DFT results

interstitial hydrogen in amorphous tin zinc oxide (Sn:Zn = 1:2), realization no. 6 of the 154-atom cell | HISS (remark: a learned potential made the glass; not checked against measurements) | transition level below conduction band (+1/-1, between each charge's most stable site, counting only the hydride at -1) -0.34 eV | transition level below conduction band (+1/-1, between each charge's most stable site) -0.22 eV
zircon-type ZrSiO4, P_Si, +1 charge state, point group D2d | PBEsol at r2SCAN's lattice | mean distance from P to 4 O neighbours (for the defect's P) 1.550 Å
corundum (aluminium oxide), Ga_Al–Hf_Al, charge -1, atom: O with 2 Al at 1.77 to 1.78 Å and 1 Hf at 2.03 Å, 2.0 Å from the defect | r2SCAN | Bader charge of O (ground state) -1.54 e | change in the Bader charge of O (from the perfect crystal) 0.14 e
zirconium boride in P6/mmm, one extra Pd atom, occupying a B site after displacing its B atom | r2SCAN | magnetic moment of Pd 0 μB | relaxation volume 27.7 Å³ | shortest Pd-B distance 2.07 Å | shortest Pd-Zr distance 2.66 Å
wurtzite gallium(III) nitride, Be_Ga–V_N, charge +1, spin 1/2, about C3v symmetry, nucleus: N with 4 Ga at 1.90 to 1.98 Å, 1.9 Å from the atom with the most spin, mean of 6 alike | r2SCAN on HSE06 geometries (remark: this charge is never the stable one; in a test radical the isotropic part was over 25% off the all-electron value) | isotropic ¹⁴N hyperfine coupling a 5.12 MHz | axial ¹⁴N hyperfine coupling b (A∥ = a + 2b) 1.39 MHz
interphase-boundary diffusion of B along the coincidence-matched Rh(111)/Ti(0001) interface, 16:13 coincidence cell, rotation angle 13.9°, Ti strained by 1.6% and 1.6% | RPBE (remark: the same calculation in r2SCAN missed its lab check; an idealized interface; metastable, as the host can rebuild around the defect) | segregation energy from its most stable site in bulk Rh (negative if bound) -0.21 eV
uncovered (110) face of tungsten, band of the symmetric W-N stretch of N bonded to two C and two W (mixed with the motion of the slab's own bonds; one mode per cell) at the reacting site after the step SiMe3(NMe2) → SiMe3* + NMe2*, lateral cell size 1.1 nm² | r2SCAN+rVV10 (remark: the product may have lower forms) | mean length of the stretching bonds 2.213 Å | Cartesian force constant between the bond's two atoms (along the bond) 4.8 eV/Å² | share of the named motion in the band 50 %
amorphous oxide of In and Zn in the atomic ratio 1:1, O atom (neighbours Zn at 1.99 Å (which has 4 O), Zn at 2.05 Å (4 O), Zn at 2.06 Å (4 O), In at 2.26 Å (5 O)), defect-free, melt-quenched sample 6, broadened by 1 eV, energy scale aligned to the experimental peak of ZnO | r2SCAN with half a core hole (remark: such values missed their lab check; a learned potential made the glass) | onset of the O K-edge absorption (where the cross-section reaches 0.25 Mb) 531.34 eV | centroid of the O K-edge absorption (over 528 to 548 eV) 538.47 eV | peak energy of the O K-edge absorption (1st of 3 peaks) 533.7 eV | peak energy of the O K-edge absorption (2nd of 3 peaks) 535.2 eV | peak energy of the O K-edge absorption (3rd of 3 peaks) 541.5 eV
tantalum heminitride in P-31m, Zn_N, lowest-energy inequivalent site, rich limits bounded by the elemental phases or spontaneous vacancy formation, competing compounds not considered | optB86b-vdW on r2SCAN geometries (remark: not checked against measurements) | solution energy (Ta-rich, Zn from bulk Zn) 3.73 eV | solution energy (N-rich, Zn from bulk Zn) 6.83 eV
amorphous In-Ga oxide (In:Ga = 3:1), O atom (bonded to 3 In and 1 Ga; 3.09 Å from the defect) at an O vacancy (charge 0; the missing O was bonded to 2 In and 1 Ga; nearest metals In at 1.6 Å, Ga at 1.6 Å, In at 2.3 Å, In at 3.2 Å and Ga at 3.5 Å) | HSE06 on r2SCAN geometries (remark: such values missed their lab check; a learned potential made the glass; the sign means little, as η is near 1) | quadrupole coupling C_Q of ¹⁷O -1.51 MHz
Te on Si's site near the interface of pseudomorphic Si0.75Ge0.25 on Si(001), 2.0 Å into the Si from interface 1, at a site bonded to 4 Si | HSE06 (remark: one site in one model; this method missed its lab check) | isotropic Si-29 hyperfine coupling of the atom with the most spin (charge state +1) -30.5 MHz
lead zirconate titanate 50/50 in R3m, Be_Ti | r2SCAN (remark: this charge state isn't settled) | Bader charge of the Be atom (defect charge -2) 1.76 e